Calculated properties

With r2SCAN meta-GGA, we obtain for rhombohedral Ti$_{7}$Ru$_{6}$Os$_{3}$Sb$_{4}$ [#160] an atomic volume of 16.2 Å³/atom.
With r2SCAN meta-GGA, we obtain for BaFe2GeSe6 [P32] a ΔH$_{f}$ of -0.79 eV/atom.